Q: What does r2SCAN+rVV10 give for Rh_2 on hydroxylated m-HfO2(-111) (2.3 terminal and 2.3 bridging OH groups per nm²) (lowest-energy 2D structure, lying flat)?
A: The shortest Rh-Rh distance within the cluster is 2.71 Å, the shortest distance to a surface O atom is 2.08 Å, the net Bader charge on the cluster is 0.17 e, the net Hirshfeld spin moment on the cluster is 1.8 μB and the adhesion energy against the free cluster frozen in this shape (positive if bound) is 4.30 eV.